r2SCAN with a full core hole predicts that an O atom (neighbours In at 2.08 Å (which has 5 O), In at 2.11 Å (5 O), In at 2.18 Å (6 O); 2.24 Å from the defect) at an O vacancy (charge +2; the missing O was bonded to 3 In; nearest metals In at 2.2 Å, In at 2.3 Å, In at 2.5 Å, In at 3.4 Å and In at 3.4 Å) in amorphous ternary oxide containing indium and gallium in a mole ratio of 2 to 1 (broadening = 1 eV, energy calibrated to expt. ZnO peak) (remark: not checked against measurements; a learned potential made the glass) has an oxygen K-edge photoabsorption cross section at peak 1 of 3 of 1.21 Mb, an O K-edge XAS intensity at the top of peak 2 of 3 (as a cross section) of 0.69 Mb and an O K-edge absorption cross section at the 3rd of 3 peaks of 0.57 Mb.
HSE06 gives V_O with added H near the a-ZrO2/a-Al2O3 interface (5.2 Å deep in a-Al2O3, measured from interface 1) (remark: one site in one model; not checked against measurements) a binding energy Eb referenced to an isolated H atom, positive for a bound state, with the defect charge unchanged at 0 of 2.00 eV.
DD-PBE0 on HSE06 geometries gives a Ge–Li defect pair (Ge_Ga–Li_Ga) in gallium mononitride (charge 0, spin 1/2, about Cs symmetry, nucleus: Li with 3 N at 1.95 to 2.01 Å, part of the defect, 2.43 Å from the atom with the most spin) an a_iso(⁷Li) of -6.03 MHz, an anisotropic ⁷Li hyperfine constant b (A∥ = a + 2b) of 2.49 MHz, an e²qQ/h for ⁷Li of -0.37 MHz and a local spin population from Voronoi analysis of 0.021 electrons.
HSE06 predicts that a C–Y defect pair (C_O–Y_Al) in corundum (aluminum(III) oxide) (charge 0, spin 1, about C1 symmetry, nucleus: C with 3 Al at 1.93 to 2.10 Å and 1 Y at 2.35 Å, part of the defect and with the most spin) has a principal ¹³C hyperfine coupling constant of smallest magnitude of -41.3 MHz, a middle principal component of the carbon-13 HFC tensor (ordered by magnitude) of 59.8 MHz, a principal ¹³C hyperfine coupling constant of largest magnitude of 67.4 MHz and a core-polarization contribution to the ¹³C isotropic hyperfine coupling constant of -78.5 MHz.